{"formula": "H-covered Ru(0001) (θ = 1 ML, fcc sites)", "case": "surface Ru atom (bonded to 2 H and 9 Ru; level with the adsorbate-free surface's top heavy atom) beside reacted Hf(OEt)4 (turned into C8H21HfO4 (with H from the slab, on Ru)), coverage 0.63 per nm²", "xc": "r²SCAN on r²SCAN+rVV10 geometries", "remark": "other products may be lower", "ground-state partial charge on Ru from Bader analysis [e]": 0.16, "final-state partial charge on Ru from Bader analysis, including the charge of the core hole [e]": -0.14}